First-principles data

Crystal & System & Theory & Remark & Equilibrium charge state for EF = E_VBM of 4H-SiC [e] & Stable charge state for EF at the 4H-SiC conduction band minimum [e] \\
\hline
O vacancy with added N near the interface of nitrided SiO2 on the polar faces of 4H-SiC & 0.9 Å into the amorphous SiO2 from interface 1, the Si face, (0001), of 4H-SiC against nitrided SiO2 & r²SCAN & one site in one model; shallow levels aren't counted & 0.00 & -1 \\